harmonic transition-state theory on optB88-vdW//rev-vdW-DF2 predicts that the reaction CH3OH* → CH3* + OH* on Rh(111) precovered with 11.9 O per nm² (1.01 nm² cell) (remark: the same calculation in rev-vdW-DF2 missed its lab check on clean surfaces' barriers) has a log10(k_f/s⁻¹) at 200 °C of -12.5, a log10(k_f/s⁻¹) at 300 °C of -8.0, a log10(k_f/s⁻¹) at 400 °C of -4.9, a log₁₀(k_−1/s⁻¹), reverse step, per site with θ = 1 for each reacting adsorbate, T = 300 °C of 0.5 and a decadic logarithm of the reactive sticking coefficient at 300 °C in the absence of blocking by the layer of -17.5.